LDA on r²SCAN+rVV10 geometries predicts that a slab model of the orthorhombic Pca21 HfO2 (110) surface (free-standing, 8 cation layers) (polar axis c, with 1 × (O added as a peroxide) on each face per 36 Å² cell) (remark: not checked against measurements) has a magnitude of the difference between its faces' vacuum levels of 0.00 eV.
r²SCAN on r²SCAN+rVV10 geometries gives an m-Hf0.5Zr0.5O2 (-111) slab in vacuum (P21/c, 5 cation layers) (Hf and Zr in alternate planes, with 5 H2O taken up on each face per 44 Å² cell) (remark: not checked against measurements; some molecules are loosely bound and turn easily; sensitive to the arrangement of H) a magnitude of the difference between its faces' vacuum levels of 0.19 eV.
LDA on r²SCAN+rVV10 geometries predicts that an unsupported (001) slab of rutile GeO2 (space group P42/mnm) containing 10 cation layers (2×2 cell, with 8 H2O taken up on each face per 78 Å² cell) (remark: not checked against measurements; sensitive to the arrangement of H) has a magnitude of the difference between its faces' vacuum levels of 0.00 eV.